Computed values

Ca6HfS8 [Fm-3m] / WC / mean electron mass: 0.52 m_e
Cu2CdSiTe4 [Aem2] / HSE06 / median energy of the optical transitions: 4.645 eV / energy relative to the I-42m order: 22.59 meV/atom
Cr2Co3Ir3 [Fmmm], ε = +2.25% along [100], all other strain components zero / PBEsol (remark: doubtful) / net moment: 0.04 μB/atom
stibnite Sb2S3, shear strain of +1.5% between the [001] and [010] directions / TM / mean electron mass: 0.40 m_e
ordered Hg0.2Zn0.8S0.6Se0.4 [Imm2] / LDA (remark: doubtful: it includes the strain energy of another functional's geometry) / energy of formation: -0.63 eV/atom
Sb4MnSe8 [R-3m] / HSEsol / net moment: 0.32 μB/atom
C3H9IPb [P2_1/m] / rVV10 (remark: without LO-TO splitting) / top optical phonon: 3110 cm-1
WRhNi2 [I4/mmm], (100) in-plane biaxial strain of -0.5% / HSE06 (remark: doubtful: the average over energy may be far from the value at the Fermi level itself, and can even change the other way) / density of states within about 0.2 eV of the Fermi level: 0.462 states/eV per atom